Calculations on C on Si's site near the interface of nitrided SiO2 on the polar faces of 4H-SiC (d = 1.9 Å into a-SiO2 from interface #2, 4H-SiC(000-1) (C face)/SiO2 (nitrided), site CN = 4 (to O)) with HSE06 (remark: one site in one model; this method missed its lab check) yield an effective correlation energy U_eff at charge state +1 of 0.32 eV.